First-principles data

Formula, Symmetry, Method, Remark, Result
SmZrF7, "P21, No. 4", HSE06 hybrid DFT, 4f levels left out, calculated least direct gap 8.46 eV
CaCrGe3, "P63/mmc, No. 194", r2SCAN meta-GGA, -, plasma frequency 0.91 eV; rms Fermi velocity 2.81 ×10⁵ m/s; resistivity times mean free path 202 ×10⁻¹⁶ Ω m²; lowest plasma frequency 0.57 eV; highest plasma frequency 1.03 eV; resistivity times mean free path along best axis 161 ×10⁻¹⁶ Ω m²
Hg6As2ICl2, "P-1, No. 2", r2SCAN+rVV10, -, "electrons per atom (filled shells, I 5p) 5.6; band centre from the Fermi level (filled shells, I 5p) -2.88 eV; electrons per atom (filled shells, Cl 3p) 5.7; band centre from the Fermi level (filled shells, Cl 3p) -3.73 eV"
C22H28Cl6O9, "R3m, No. 160", HSE06 hybrid DFT, -, calculated least direct gap 5.59 eV; calculated band gap with spin-orbit coupling 5.56 eV